Computed values

At the r²SCAN level, the (001) surface of BaMgIn11 (C2/m) (ending in BaIn2 over 2 In) shows a work function of 3.03 eV.